Calculated properties

orthorhombic SrBrCl [Pnma] by DFT-HSE06 → theoretical band gap E_g 5.91 eV
monoclinic ZrTl₂Te₃ [P2₁/m], (101) facet by r²SCAN+rVV10 (remark: perhaps lowered by a distortion) → surface energy 0.36 J/m²
cubic Pd₃Ni₈As₄ [Fm3̄m] by DFT-PBEsol → E_form -0.33 eV per atom
orthorhombic NiTb₃Si₂ [Pnma] by DFT-r2SCAN (remark: 4f moments left out; the magnetic order is undecided) → net magnetic moment μ 0.15 Bohr magnetons per atom